Calculated properties

compound; symmetry; system; method; remark; result
LaInSi2; P-3m1; -; r2SCAN; -; ΔE_f -0.45 eV atom⁻¹
Mo2NbSe2Te4; #156; pressurized to 4.5 GPa; rVV10; -; DOS near E_F (about ±0.2 eV) 0.435 states/eV per atom
Sr2ScRuO6 (strontium scandium ruthenium oxide); #225; -; r2SCAN; not the ground state; lowest Γ-point phonon frequency excluding acoustic modes (imaginary reported as negative) -128.5 cm⁻¹
AgAl3Bi2Te2 (silver aluminum bismuth telluride); #115; -; PBEsol; -; ΔE_f -0.07 eV atom⁻¹